Simulation summary

| Crystal | System | Functional | Remark | Result |
|---|---|---|---|---|
| interstitial H near the interface of HfO2/SiO2 on Si(110) | 0.1 Å into the Si from interface 1, the upper (110) face of Si against SiO2, bonded to 1 O at charge +1, bonded to 1 Si at charge -1 | HSE06 | one site in one model; its rebonding leaves an atom further out short of a bond | total spin moment in charge state 0 1 μ_B; shortest bond distance from the H atom, to a neighbouring Si, charge state 0 1.486 Å; IAO partial charge on H (charge state 0) -0.14 e; largest Hirshfeld atomic magnetic moment, on Si, in charge state 0 0.37 μ_B |
| O vacancy with added N near the interface of monoclinic HfO2(001) on amorphous SiO2 | m-HfO2 side of interface 2, defect-interface separation 0.8 Å | HSE06 | one site in one model | total spin moment in charge state +2 1 μ_B; shortest bond distance from the N atom, to a neighbouring O, charge state +2 1.327 Å; IAO partial charge on N (charge state +2) -0.27 e; largest Hirshfeld atomic magnetic moment, on N, in charge state +2 0.59 μ_B |
| oxygen vacancy near the interface between Al2O3 and In-terminated InP(001) | 5.8 Å into the amorphous Al2O3 from interface 2, the lower cation-terminated (001) face of InP against Al2O3, at a site bonded to 3 Al | HSE06 | one site in one model | total spin moment in charge state +1 1 μ_B; nearest Al–Al spacing across the vacancy for q = +1 3.11 Å; largest Hirshfeld atomic magnetic moment, on Al, in charge state +1 0.35 μ_B |
| interstitial H near the SiO2 interfaces with the +c and −c polar faces of 4H-SiC (interface model 3) | d = 1.2 Å into a-SiO2, interface 1 (4H-SiC Si face, (0001)), 1C bonded at charge +1, 1Si bonded at charge -1 | HSE06 | one site in one model | total spin moment in charge state -1 0.00 μ_B; shortest bond distance from the H atom, to a neighbouring Si, charge state -1 1.470 Å; IAO partial charge on H (charge state -1) -0.11 e |
| one Cl atom on freestanding graphene with a di-vacancy | landing-site geometry | HSE06-D3(BJ) on r²SCAN+rVV10 geometries | the spin state depends on the k-mesh | total m_spin 1 μ_B |
| interstitially incorporated H close to where the HfO2/SiO2 stack meets a strained Si0.75Ge0.25(001) layer pseudomorphic to Si | 0.0 Å into the Si0.75Ge0.25 from interface 1, the upper (001) face of Si0.75Ge0.25 against SiO2, bonded to 1 Ge + 1 Si at charge +1, bonded to 1 Si at charge -1 | HSE06 | one site in one model | total spin moment in charge state -1 0.00 μ_B; shortest bond distance from the H atom, to a neighbouring Si, charge state -1 1.545 Å; IAO partial charge on H (charge state -1) -0.22 e |
| Ge dangling bond (backed by two Si and one Ge) with N in place of the Ge near the interface of SiO2 on relaxed Si0.25Ge0.75(001) | Si0.25Ge0.75 side of interface 1, d = 1.4 Å | HSE06 | one site in one model | total spin moment in charge state -1 1 μ_B; shortest bond distance from the N atom, to a neighbouring Si, charge state -1 1.700 Å; IAO partial charge on N (charge state -1) -1.03 e; largest Hirshfeld atomic magnetic moment, on Ge, in charge state -1 0.35 μ_B |
| vacant O site near the junction of SiO2 with the (110) surface of Si | distance to interface 1 = 4.3 Å, in a-SiO2, Si coordination number 2 | HSE06 | one site in one model | total spin moment in charge state +1 1 μ_B; nearest Si–Si spacing across the vacancy for q = +1 5.11 Å; largest Hirshfeld atomic magnetic moment, on Si, in charge state +1 0.67 μ_B |